Formula, Symmetry, Functional, Energy difference ΔE with respect to the P4132 phase [meV/atom]
manganese, Im-3m, MEAM (force field), 15.26